Calculated properties

MS-B86bl gives trigonal BaMgS2O8 [P-3m1, No. 164] a ΔEf of -2.0 eV atom⁻¹.
DFT (r2SCAN) gives tetragonal Ti5Rh [P4/mmm, No. 123] a ΔEf of -0.3 eV atom⁻¹.
PET-MAD-S 1.6 (machine-learned potential) predicts that tetragonal B2NP [I-42d, No. 122] has a ΔEf of -0.5 eV atom⁻¹.
DFT (LDA) gives trigonal TlNaCu2Se2 [P-3m1, No. 164] (remark: doubtful: it includes the strain energy of another functional's geometry) a ΔEf of -0.4 eV atom⁻¹.
PET-OMat-S (machine-learned potential) gives orthorhombic ZnHg2Te3 [I2_12_12_1, No. 24] a ΔEf of -0.2 eV atom⁻¹.
rVV10 gives Ti6Te3Se [Amm2] a ΔEf of -0.6 eV atom⁻¹.
r²SCAN-L gives tetragonal W3Fe5 [P4/mmm, No. 123] a ΔEf of 0.1 eV atom⁻¹.
optB88-vdW gives rhombohedral ordered SnPbSe0.5Te1.5 [R3m, No. 160] (remark: doubtful: it includes the strain energy of another functional's geometry) a ΔEf of -0.4 eV atom⁻¹.
hybrid DFT (HSE06) gives tetragonal MgScIrPt [P4mm, No. 99] (remark: doubtful: it includes the strain energy of another functional's geometry) a ΔEf of -1.1 eV atom⁻¹.
hybrid DFT (HSE06) gives orthorhombic K2Pt3Se4 [Fmmm, No. 69] a ΔEf of -0.8 eV atom⁻¹.
vdW-DF2 predicts that tetragonal Ti3Rh2Ag [P4/mmm, No. 123] (remark: doubtful: it includes the strain energy of another functional's geometry) has a ΔEf of -0.4 eV atom⁻¹.
DFT (PBEsol) predicts that tetragonal LaPdAs [I4_1md, No. 109] has a ΔEf of -1.2 eV atom⁻¹.
DFT (r2SCAN) predicts that LuAlO3 [P21/m] has a ΔEf of -3.6 eV atom⁻¹.
PET-MAD-S 1.6 (machine-learned potential) gives tetragonal Zr2Al [I4/mcm, No. 140] a ΔEf of -0.4 eV atom⁻¹.
DFT (r2SCAN) predicts that half-Heusler ZrPdGe has a ΔEf of -0.9 eV atom⁻¹.
rev-vdW-DF2 gives monoclinic Pb5Si3 [Pm, No. 6] (remark: doubtful: it includes the strain energy of another functional's geometry) a ΔEf of 0.5 eV atom⁻¹.
DFT (LDA) predicts that Sc4Sb3Se [Pm-3m] has a ΔEf of -1.2 eV atom⁻¹.
hybrid DFT (HSE06) predicts that rhombohedral ordered In0.8Al0.2Sb [R3m, No. 160] has a ΔEf of -0.2 eV atom⁻¹.
DFT (PBEsol) predicts that tetragonal ordered LiMg0.5Cd0.5Sb [P-4m2, No. 115] has a ΔEf of -0.5 eV atom⁻¹.
r²SCAN+rVV10 predicts that rhombohedral ordered Ga0.8Al0.2Sb [R3m, No. 160] (remark: doubtful: it includes the strain energy of another functional's geometry) has a ΔEf of -0.2 eV atom⁻¹.
MS1 predicts that orthorhombic Ba2S3 [Cmc2_1, No. 36] has a ΔEf of -1.8 eV atom⁻¹.
DFT (PBEsol) gives monoclinic Mg6TeS5 [Pm, No. 6] a ΔEf of -1.3 eV atom⁻¹.
DFT (PBEsol) predicts that orthorhombic In2GaBAs4 [Pmm2, No. 25] has a ΔEf of 0.0 eV atom⁻¹.
WC predicts that tetragonal BaMoS4 [I4_1/a, No. 88] (remark: doubtful: it includes the strain energy of another functional's geometry) has a ΔEf of -1.0 eV atom⁻¹.
DFT (LDA) predicts that orthorhombic ordered CdS0.6Se0.2Te0.2 [Imm2, No. 44] has a ΔEf of -0.6 eV atom⁻¹.
DFT (r2SCAN) gives MoAu6Zn [P4/mmm] a ΔEf of 0.1 eV atom⁻¹.
Experimentally, CdSnAs2 (I-42d) has a formation enthalpy of -60.7 kJ/mol, or -0.157 eV/atom. RPA@r²SCAN predicts that tetragonal CdSnAs2 [P-4m2, No. 115] has a ΔEf of -0.1 eV atom⁻¹.
rVV10 gives orthorhombic TaVSn [Imma, No. 74] (remark: doubtful: it includes the strain energy of another functional's geometry) a ΔEf of 0.2 eV atom⁻¹.
DFT (LDA) gives tetragonal Ba2Ca2As2O [I4/mmm, No. 139] (remark: doubtful: it includes the strain energy of another functional's geometry) a ΔEf of -1.9 eV atom⁻¹.
hybrid DFT (HSE06) gives LaZnGe [P6/mmm] (remark: doubtful: it includes the strain energy of another functional's geometry) a ΔEf of -0.6 eV atom⁻¹.
PET-OMat-S (machine-learned potential) gives tetragonal Al2PBi [I-42d, No. 122] a ΔEf of -0.2 eV atom⁻¹.
HSE06+D3(BJ) gives rhombohedral HgGaSSe [R3m, No. 160] a ΔEf of -0.2 eV atom⁻¹.